{"formula": "C15 Mo₂Zr", "xc": "r2SCAN", "DOS within ~0.2 eV of EF [states/eV per atom]": 0.513}